Formula, Symmetry, Functional, me* [m₀]
chromium tungsten iodide CrWI₆, "R3, No. 146", r2SCAN+rVV10, 2.86